First-principles data

Se3 Te1 W2 [Pmc2$_1$, No. 26] | optB88-vdW (remark: doubtful: it includes the strain energy of another functional's geometry) | configurational energy (Pmn21 ordering taken as zero): -2.366 meV/atom
copper(I) tetrathiophosphate (Cu$_3$PS$_4$) [Pm, No. 6] | DFT-LDA (remark: doubtful: it includes the strain energy of another functional's geometry) | configurational energy (Pmn21 ordering taken as zero): 100.9 meV/atom